According to HSE06 on r2SCAN geometries, an O atom (bonded to 2 Ga and 2 Zn; 3.72 Å from the defect) at an O vacancy (charge +2; the missing O was bonded to 1 In, 1 Ga and 1 Zn; nearest metals Ga at 2.3 Å, In at 2.5 Å, Zn at 2.7 Å, Ga at 2.7 Å and Ga at 3.2 Å) in am-InGaZnO₄ (remark: such values missed their lab check; a learned potential made the glass; the sign means little, as η is near 1) has a quadrupole coupling C_Q of ¹⁷O of -3.50 MHz.